With DFT (r2SCAN), we obtain for O on As's site in Ga7AlAs8 (space group F-43m) (an ordered alloy, on the 16e site with 1 Al + 3 Ga neighbours at a mean 2.45 Å) a nearest-neighbor O-Al distance (charge state -1) of 1.78 angstrom and a Δr(O) from the lattice site, q = -1 of 0.83 angstrom.